Computed values

r2SCAN+rVV10 gives CsBa2GaTe4 in Pnma a total magnetic moment per atom of 0.0 Bohr magnetons per atom.
hybrid DFT (HSE06) gives tetragonal Al4 Cu4 P12 Se4 Si7 in P-4, #81 a total magnetic moment per atom of 0.0 Bohr magnetons per atom.
DFT (r2SCAN) gives the (100) face of orthorhombic magnesium germanium diarsenide (MgGeAs2) in Pna21, #33 a surface formation energy of 0.6 J/m².
hybrid DFT (HSE06) gives BeZn8As6 in Pmma a calculated band gap of 0.6 eV.
DFT (r2SCAN) gives tetragonal Sc1 Si3 Zr4 in I4/mcm, #140 a maximum local magnetic moment of 0.41 μ_B, a saturation magnetisation μ_0M_s of 0.24 T, a spin polarization ratio at the Fermi energy (absolute value) of 23 % and an energy of the lowest non-ferromagnetic order relative to the ferromagnetic state of 13.3 meV per magnetic atom.
DFT (r2SCAN) gives triclinic La1 Mg1 N4 Nb1 Zn1 in P1, #1 a crystal density of 5.51 g/cm3, a formation energy ΔE_cp relative to the most competing phases of 27 meV/atom and a cohesive energy per atom of 5.18 eV per atom.
DFT (r2SCAN) gives the cubic Fe3 Rh1 (211) surface in Fm-3m, #225 a surface formation energy of 2.6 J/m².
PBE0 predicts that cubic caesium perrhenate (CsReO4) in P213, #198 has a total magnetic moment per atom of 0.0 Bohr magnetons per atom.
an independent-particle absorption spectrum (r2SCAN, shifted to HSE06's gap) gives hexagonal francium hydride (FrH) in P63/mmc, #194 a calculated offset of the absorption edge above E_g of 0.18 eV, a birefringence (λ = 589 nm) of 0.019 and an optical constant n at 589 nm of 1.73.
DFT (r2SCAN) predicts that MgMnB24C4 in Imm2 has a bulk elastic modulus of 236 GPa.
DFT (r2SCAN) gives rhombohedral Ca1 Li1 Lu1 Mg13 S1 Se15 in R3m, #160 a volume of 21 Å^3/atom.
DFT (r2SCAN) gives monoclinic Be5 Si3 Ti4 in P2/m, #10 (spin-orbit: if heavy) a r2SCAN square-wire resistivity ρ (w = 8 nm, T = 300 K, any SOC correction included) of 29.8 μΩ-cm.
DFT (r2SCAN) predicts that LaTcO5 in Cmcm has a crystal density of 4.47 g/cm3 and a cohesive energy per atom of 5.80 eV per atom.
DFT (r2SCAN) gives Ac3Os in C2/m a calculated band gap of 0.0 eV.
DFT (r2SCAN) predicts that tetragonal Fe2 Ga1 Sc1 in I4/mmm, #139 has a total magnetic moment per atom of 0.0 Bohr magnetons per atom.
Boltzmann equation in PET-MAD, on a structure that the potential relaxed and DFT didn't predicts that KZnAl2As3 in P42/mmc (temperature: 300) has a proportion of lattice thermal conductivity due to interband phonon tunnelling at room temperature (Boltzmann transport, machine-learned interatomic potential) of 5.55 %, a Γ_4ph/Γ_total of heat-carrying modes (300 K, BTE, ML potential) of 9.3 %, a phonon mean free path at 50% cumulative lattice thermal conductivity at room temperature (BTE, machine-learning potential) of 20.6 nm, an aa component of the lattice thermal conductivity tensor at room temperature (phonon Boltzmann equation, ML interatomic potential) of 2.85 W m⁻¹ K⁻¹, a κ_L along b at room temperature (BTE, MLIP) of 2.85 W m⁻¹ K⁻¹ and a c-axis phonon thermal conductivity κ_ph at room temperature (Boltzmann transport equation, MLFF) of 3.17 W m⁻¹ K⁻¹.
hybrid DFT (HSE06) predicts that hexagonal B3 Lu1 O6 in P63/mmc, #194 has a volume of 15 Å^3/atom.
isotropic Eliashberg theory in r2SCAN gives cubic Cu2 Li1 in Fd-3m, #227 (spin-orbit: if heavy) a superconducting critical temperature T_c from the isotropic Eliashberg equations of 0.0 K.
r2SCAN+rVV10 predicts that K3NaMg2Si2O8 in Pca21 has a volume of 14 Å^3/atom.
r2SCAN+rVV10 gives the (001) surface of Na2Sn2S3 in Cm (remark: may be polar) a surface formation energy of 0.3 J/m².
DFT (r2SCAN) gives orthorhombic Ge1 Pt1 S1 in Pca21, #29 a r2SCAN electronic dielectric constant of 15.63.
DFT (r2SCAN) predicts that orthorhombic N8 Nb1 Si4 W1 in Pmma, #51 has a total magnetic moment per atom of 0.0 Bohr magnetons per atom.
derived from AMSET without the carriers' screening of phonons (r2SCAN's bands fitted to HSE06's, with spin-orbit coupling), and from the phonons' Boltzmann equation (r2SCAN+rVV10) predicts that monoclinic Nb2 Si1 Te4 in P21/c, #14 (temperature: 300) has a peak n-type ZT at 600 K with the lattice thermal conductivity scaled from 300 K of 0.4.
phonons alone in PBEsol, at 300 K gives orthorhombic O1 Rb4 in Pbam, #55 an electron λ_mfp(300 K) of 29.2 nm.
HSE06, on the structure from r2SCAN+U, of the electrons alone, at long wavelengths predicts that monoclinic Bi1 O3 V1 in P21/c, #14 has a refractive index n of 2.555 and a Δn of 0.051.
DFT (r2SCAN) predicts that monoclinic C2 N1 Ti8 in C2/m, #12 has a ΔH_f of -0.7 eV per atom.
optB86b-vdW gives trigonal Bi5 Te4 in P-3m1, #164 a volume of 34 Å^3/atom.
r2SCAN+U predicts that Mn3NbO8 in P2 has a ΔH_f of -2.2 eV per atom.
DFT (r2SCAN) predicts that the cubic B6 Mg3 Ni20 (100) surface in Fm-3m, #225 (no spin) has a surface formation energy of 2.4 J/m².
DFT (r2SCAN) predicts that tetragonal Al14 Ge1 Ta2 Zn3 in P4/nmm, #129 has an intermediate principal plasma energy normalized to the largest of 1, a total solar absorptance of a smooth, flat surface of 22 %, a visible light transmittance of a film 10 nm thick of 13 %, a −ε_1/ε_2 at 633 nm of 0.78, a R(633 nm) of 75 % and a difference in reflectivity between polarization directions at a wavelength of 633 nm of 10 points.
r2SCAN+rVV10 predicts that orthorhombic Rb2 Te5 in P212121, #19 has a ΔH_f of -0.6 eV per atom.
hybrid DFT (HSE06) gives tetragonal ordered ZnGe0.5Si0.5N2 in I-4, #82 a total magnetic moment per atom of 0.0 Bohr magnetons per atom.